Simulation summary

At the LDA (VWN) level, δ′-LiAl$_3$(111) (11.6-Å-thick slab) (remark: doubtful) shows a mean density of states in a window of roughly ±0.2 eV centred on E$_F$ of 0.407 states/eV per atom.
At the PW91 level, a neutral osmium vacancy defect in Ta$_2$VOs (space group #225) (32-site supercell) shows a mean density of states in a window of roughly ±0.4 eV centred on E$_F$ of 0.860 states/eV per atom.